Computed values

| formula | system | functional | remark | E_mix (reference: Sb2S3 and Sb2Se3 sheets of the same type) [meV/atom] |
|---|---|---|---|---|
| Sb4Se3S3 | sheet | PET-OMAD-S (machine-learned potential) | doubtful: the cell and its end members may not have kept one structure | 7.906 |
| Sb2Se2S | free-standing 2D crystal | GGA-PBE | doubtful: it includes the strain energy of another functional's geometry | -0.313 |
| ordered Sb2Se0.5S2.5 | free-standing 2D crystal | PET-OMAD-S (machine-learned potential) | doubtful: the cell and its end members may not have kept one structure | 2.642 |